## the Σ7 (0001) twist grain boundary in hcp Ti
r2SCAN meta-GGA results
remark: not checked against measurements; r2SCAN puts another bulk phase lower
work of separation to the crystal's plain, relaxed faces: 3.56 J/m²